Q: What does PBEsol give for Be$_{2}$Mg$_{2}$SeTe$_{3}$ (R3m)?
A: The K$_{0}$ is 48 GPa.

Task: estimate the SevenNet-l3i5 (machine-learned potential) result for Zr$_{3}$Ir$_{2}$PdAl$_{3}$ (P-62m).
Answer: K$_{0}$ 154 GPa

Q: What does PET-MAD-S 1.6 (machine-learned potential) give for TaPt3 (P4/mmm)?
A: The K$_{0}$ is 226 GPa.

Q: What does PET-OMAD-S (machine-learned potential) give for In2AsSb (P-4m2)?
A: The K$_{0}$ is 45 GPa.

Q: What does PET-OMat-S (machine-learned potential) give for Zr$_{2}$TaRh (P4/mmm)?
A: The K$_{0}$ is 145 GPa.

Q: What does PBEsol give for InGa5Sb6 (P3m1)?
A: The K$_{0}$ is 49 GPa.

Q: What does PET-OMat-S (machine-learned potential) give for MgZn3Se4 (Pmm2)?
A: The K$_{0}$ is 53 GPa.

Q: What does PET-OMat-S (machine-learned potential) give for K2NaGaI4 (P2/m)?
A: The K$_{0}$ is 13 GPa.

Q: What does PBEsol give for Y₄AlGaSi₄ (C2/m)?
A: The K$_{0}$ is 92 GPa.

Q: What does EAM (force field) give for Ti$_{2}$PtNiAl$_{2}$ (P-6m2)?
A: The K$_{0}$ is 100 GPa.

Task: estimate the PET-OMAD-S (machine-learned potential) result for GaAl$_{2}$BSb$_{4}$ (Amm2).
Answer: K$_{0}$ 57 GPa

Task: estimate the Stillinger-Weber (force field) result for Zn$_{2}$CdHgS$_{4}$ (P-42m).
Answer: K$_{0}$ 76 GPa

Task: estimate the HSE12 result for SrMgPtGe2 (I-4m2).
Answer: K$_{0}$ 80 GPa

Q: What does PBEsol give for MnSnNi$_{10}$ (C2/m)?
A: The K$_{0}$ is 204 GPa.

Q: What does LDA give for InGa$_{4}$P$_{3}$As$_{2}$ (I-4m2)?
A: The K$_{0}$ is 79 GPa.

Q: What does PET-MAD-S 1.6 (machine-learned potential) give for YCu$_{2}$Sn (Fm-3m)?
A: The K$_{0}$ is 81 GPa.

Task: estimate the MACE-MPA-0+D3(BJ) (machine-learned potential) result for Ca$_{2}$ZnO$_{3}$ (Pnma).
Answer: K$_{0}$ 110 GPa

Q: What does PBEsol give for Ca3PtAl3Sn2 (P-62m)?
A: The K$_{0}$ is 66 GPa.

Task: estimate the PET-OMat-S (machine-learned potential) result for YSc2Al3N6 (P-3m1).
Answer: K$_{0}$ 204 GPa

Task: estimate the r2SCAN result for IrPt$_{2}$Fe (Pmmm) (remark: not the ground state; doubtful).
Answer: K$_{0}$ 257 GPa

Task: estimate the MACE-MPA-0 (machine-learned potential) result for TiAg$_{4}$Al (Cmmm).
Answer: K$_{0}$ 97 GPa

Q: What does PBEsol give for Ga2Al3P3Sb2 (Imm2)?
A: The K$_{0}$ is 69 GPa.

Q: What does SevenNet-0 (machine-learned potential) give for NaMgAsO$_{4}$ (I-4)?
A: The K$_{0}$ is 42 GPa.

Task: estimate the PBEsol result for V2NbSb (Ama2).
Answer: K$_{0}$ 186 GPa

Task: estimate the PBEsol result for K3Ta2AsO9 (P-3m1).
Answer: K$_{0}$ 194 GPa

Task: estimate the PBEsol result for W$_{3}$Ir (Pm-3n).
Answer: K$_{0}$ 337 GPa

Q: What does PBEsol give for La2HfZrO7 (Cm)?
A: The K$_{0}$ is 103 GPa.

Task: estimate the r2SCAN result for SmIr$_{2}$Sn$_{2}$ (I4/mmm).
Answer: K$_{0}$ 110 GPa

Q: What does PBEsol give for HgPbSe (P3m1)?
A: The K$_{0}$ is 24 GPa.

Q: What does MACE-MPA-0 (machine-learned potential) give for La$_{2}$Co$_{2}$RhNi (C2/m)?
A: The K$_{0}$ is 103 GPa.

Task: estimate the PET-MAD-S 1.6 (machine-learned potential) result for CsRbLi2Hg2Te4 (Cmm2).
Answer: K$_{0}$ 15 GPa

Task: estimate the PBEsol result for NaBiSeTe (R3m).
Answer: K$_{0}$ 33 GPa